First-principles data

formula	space group	method	result
Sc$_5$TiPt$_6$	Immm, No. 71	r²SCAN	electric field gradient V$_{zz}$ at Ti -0.70 ×10²¹ V/m²; asymmetry parameter of the electric field gradient at Ti 0.75; modulus of the titanium nuclear quadrupole coupling e²Qq/h 4.16 MHz; highest NQR transition frequency for Ti 0.838 MHz
GdErH2I4	P-6m2	r²SCAN+rVV10	ΔH$_f$ -1.38 eV per atom
Sr2TiRuO6	I4/m	r²SCAN	density 5.82 g/cm3
C$_{12}$H$_8$CaN$_2$O$_6$	P2$_1$/c, No. 14	r²SCAN+rVV10	electron band mass 2.50 m_e